Calculated properties

Compound, Case, Method, Remark, Kinetic energy of the reflected xenon atom [eV], E_out/Ein for reflected Xe [%], Xe reflection angle (from the surface normal) [degrees], lab-frame scattering angle of reflected Xe w.r.t. its incident direction [degrees]
bare Pt(111), "one impact of a neutral 6.8 eV Xe atom, incident at 30° from the normal, on a line that passes 0.85 Å from Pt at the top and 1.93 Å from Pt at the top, slab at 0 K", r²SCAN molecular dynamics, "not checked against measurements; one trajectory, not a mean", 2.48, 36.4, 36, 116